{"compound": "amorphous-phase InGaZnO4", "system": "Zn atom (bonded to 4 O; 3.17 Å from the defect) at an O vacancy holding two H (charge 0; as two H on metals; the missing O was bonded to 2 In and 1 Zn; nearest metals In at 2.0 Å, In at 2.4 Å, Zn at 3.2 Å, Ga at 3.3 Å and Ga at 3.6 Å)", "method": "LAK on r2SCAN geometries", "remark": "such values missed their lab check; a learned potential made the glass", "C_Q(⁶⁷Zn) [MHz]": 36.2}